| crystal | space group | case | theory | remark | surface energy [J/m2] |
|---|---|---|---|---|---|
| yttrium silver selenide (YAgSe₂) | P4̄2₁m | (001) face, 8.6 Å thick film | SevenNet-0+D3(BJ) (machine-learned potential) | - | 0.65 |
| Gd₂Ge₂O₇ | C2/m | (110) face, 16.6 Å thick film | r2SCAN meta-GGA | doubtful: it includes the strain energy of another functional's geometry | 0.97 |
| InAl3P2As2 | R3m | (11-20) surface, 10.0 Å film | HSE06 hybrid DFT | - | 0.78 |
| strontium oxide (SrO₃) | Aea2 | (100) face, 14.7 Å thick film | MACE-MPA-0+D3(BJ) (machine-learned potential) | - | 0.58 |
| Zn2WMoN4 | P-6m2 | (11-20) surface, 7.2 Å film | r2SCAN meta-GGA | - | 2.70 |
| ordered Hg₀.₅Zn₀.₅S₀.₅Se₀.₅ | R3m | (112̄0) face, 6.0 Å thick film | DFT (PBEsol) | - | 0.26 |
| Au₂BaSiSe₄ | I222 | (001) face, 12.4 Å thick film | PET-OMAD-S (machine-learned potential) | - | 0.24 |
| Zr-Ti-Ir compound Zr₅Ti₄Ir₄ | I4/m | (110) face, 22.4 Å thick film | HSE06 hybrid DFT | doubtful: it includes the strain energy of another functional's geometry | 2.28 |
| Fe₂La₃N₃P₂ | I4/mmm | (100) face, 3.8 Å thick film | DFT (PBEsol) | - | 1.53 |
| SrHN | Cmcm | (001) face, 16.3 Å thick film | mBEEF | - | 0.32 |
| V-Rh compound V₄Rh₅ | I4/mmm | (100) face, 8.0 Å thick film | r2SCAN meta-GGA | - | 2.65 |
| barium tin telluride (Ba₂SnTe₃) | C2/c | (001) face, 18.1 Å thick film | r2SCAN meta-GGA | - | 0.30 |
| BaSr2Ca4 | P3m1 | (11-20) surface, 6.0 Å film | PET-MAD-S 1.6 (machine-learned potential) | - | 0.45 |
| kotulskite (PdTe) | - | (101̄0) face, 7.2 Å thick film | r2SCAN meta-GGA | - | 0.41 |
| ordered AlP₀.₅Sb₀.₅ | I4̄2d | (110) face, 4.1 Å thick film | HSE06 hybrid DFT | - | 0.60 |
| titanium niobium germanide (Ti₂NbGe₆) | C222 | (001) face, 13.5 Å thick film | PET-OMAD-S (machine-learned potential) | - | 1.56 |